First-principles data

| Formula | Symmetry | System | Method | Result |
|---|---|---|---|---|
| LuVHg | Fmm2 | -3% biaxial strain in the (010) plane, other dimensions held | MACE-MPA-0 (machine-learned potential) | E_strain 18.80 meV/atom; average of the two in-plane principal stresses (tension taken as positive) -5.354 GPa |
| rutile-type SiO₂ | - | -1.2% [110] uniaxial strain | MACE-MPA-0 (machine-learned potential) | E_strain 1.949 meV/atom; uniaxial normal stress (compression negative) -6.506 GPa |